Computed values

Crystal	Space group	experiment	Theory	Remark	Formation enthalpy [eV/atom]
WSiC2	P3m1	-	DFT (LDA)	doubtful: it includes the strain energy of another functional's geometry	0.24
beta-Ge3N4	P63/m	Ge3N4 (phase not stated): formation enthalpy = -65.3 kJ/mol (298 K)	DFT (PBEsol)	doubtful	-0.14